Calculated properties

We ran MACE-MPA-0 (machine-learned potential) on rhombohedral ordered GeTe0.75Se0.25 in R3m, No. 160 and found that its bulk modulus is 31 GPa.

We ran PBE on the (100) surface of orthorhombic ruthenium niobium oxide RuNbO4 in Cmmm, No. 65 (9.7-Å-thick slab) (remark: doubtful: it includes the strain energy of another functional's geometry) and found that its γ_surf is 1.04 J/m2.